Simulation summary

Crystal	Symmetry	System	Method	Result
stannite copper cadmium germanium selenide	I4̄2m, No. 121	Li atom occupying a Cd lattice site, 1 out of 4	r2SCAN	cell parameter a 5.740 Å; c 11.07 Å; doped-site bond distance d_avg, averaged over the 4 nearest neighbours 2.543 Å; ΔV_atom/V_atom -1.298 %
monoclinic ScAs₃S₆	P2₁/m, No. 11	Si atom occupying an As lattice site (site 3 of 3), 1 out of 12	r2SCAN+D3(BJ)	cell parameter a 10.87 Å; b-axis length 3.506 Å; c 11.58 Å; doped-site bond distance d_avg, averaged over the 5 nearest neighbours 2.356 Å; ΔV_atom/V_atom 0.402 %
Sc4Ir2Au	R-3m	Hf substituting for Sc (11-fold site), 1 in 16	r2SCAN	cell parameter a 4.590 Å; c 22.18 Å; doped-site bond distance d_avg, averaged over the 11 nearest neighbours 3.005 Å; ΔV_atom/V_atom 0.192 %
monoclinic Pd₂Au₂Cu	C2/m, No. 12	-	r2SCAN	cell parameter a 8.856 Å; b-axis length 3.875 Å; c 8.936 Å; β (conventional cell) 90.38 degrees